DFT results

With HSE06, we obtain for the point defect C_Ge in a-GeO2 (remark: this method failed its lab check; a learned potential made the glass) a standard deviation of the (+1/0) charge transition level above the VBM across sites of 0.35 eV.

With HSE06, we obtain for Ga on In's site in amorphous In2O3 (remark: this method failed its lab check; a learned potential made the glass; the carrier often lies away from the defect) a standard deviation of the (+1/0) charge transition level above the VBM across sites of 0.26 eV.

Calculations on electrons trapped by the film itself in a-SiO2 with HSE06 (remark: this method failed its lab check; a learned potential made the glass; HSE06 spreads holes too much in silica) yield a standard deviation of the (-1/-2) charge transition level above the VBM across sites of 0.29 eV and a standard deviation of the (0/-2) charge transition level above the VBM across sites of 0.19 eV.

With HSE06, we obtain for the point defect Ir_Hf in a-HfO2 (remark: this method failed its lab check; a learned potential made the glass) a standard deviation of the (+1/0) charge transition level above the VBM across sites of 0.15 eV, a standard deviation of the (0/-1) charge transition level above the VBM across sites of 0.26 eV, a standard deviation of the (-1/-2) charge transition level above the VBM across sites of 0.75 eV, a standard deviation of the (-2/-3) charge transition level above the VBM across sites of 0.38 eV and a standard deviation of the (-1/-3) charge transition level above the VBM across sites of 0.54 eV.